Computed values

Re3MnC (P63mc); r²SCAN; volume: 13 Å³/atom
HfTi<sub>3</sub>O<sub>5</sub> (hafnium titanium oxide) (P2<sub>1</sub>/c); r2SCAN+U; volume: 11 Å³/atom
AuNbSe4 (P2/m); r2SCAN+rVV10; volume: 25 Å³/atom
Pr2PtGeRu2O12 (P312, No. 149); r2SCAN+rVV10; volume: 13 Å³/atom
Ag<sub>2</sub>AlO<sub>4</sub>B (P2<sub>1</sub>/c); r²SCAN; volume: 13 Å³/atom
LiPt2H6 (Fm-3m); r²SCAN; volume: 9 Å³/atom
Rb<sub>2</sub>NiSe<sub>3</sub> (rubidium nickel selenide) (Pnma); r²SCAN; volume: 30 Å³/atom
VMoCoAgZnSi (P1); r²SCAN; volume: 13 Å³/atom
Ba3Ru2O7 (I4/mmm); r²SCAN; volume: 14 Å³/atom
Zr<sub>7</sub>C<sub>2</sub> (zirconium carbide) (P3); r²SCAN; volume: 20 Å³/atom
TiSi<sub>2</sub>N<sub>4</sub> (Pnma); r²SCAN; volume: 11 Å³/atom
ZrFe<sub>3</sub>Si<sub>2</sub> (zirconium iron silicide) (P6/mmm); r²SCAN; volume: 14 Å³/atom